Formula, Space group, Theory, net magnetic moment μ [Bohr magnetons per atom]
ZrBeN₂, "P2₁/c, No. 14", PBE, 0.00
GeSiH₂F₆, "R3m, No. 160", rev-vdW-DF2, 0.00
MnFeF4, C2/m, r2SCAN+U, 0.83
VScLiO₄, "Imma, No. 74", r2SCAN+U, 0.00